Calculated properties

crystal, system, method, remark, Bader charge on F [e]
substitutional F_N in the TiN(001)-electrode/a-HfO₂/TiN(001)-electrode stack, "in the electrode's outer plane at interface 1, at a site bonded to 5 Ti, 8.6×10¹³ per cm²", PBEsol, one site in one model, -0.85